Computed values

With GGA-PBE, we obtain for Li4SnO4 (space group I4/m) (remark: doubtful) a mh* (harmonic average over directions) of 5.138 m_0.
Calculations on AuNaTe4 (space group P2/c) (at 2 GPa) with GGA-PBE (remark: doubtful: the gap is so narrow that the bands may be inverted) yield a mh* (harmonic average over directions) of 0.306 m_0.
With GGA-PBE, we obtain for ordered Hf₀.₇₅Zr₀.₂₅O₂ (space group P4̄m2, #115) (-1% biaxial strain in the (001) plane) (remark: doubtful) a mh* (harmonic average over directions) of 1.212 m_0.
Calculations on O6 Ti2 Zr1 (space group C2, #5) (-1.5% biaxial strain in the (100) plane) with DFT-LDA (remark: doubtful) yield a mh* (harmonic average over directions) of 2.141 m_0.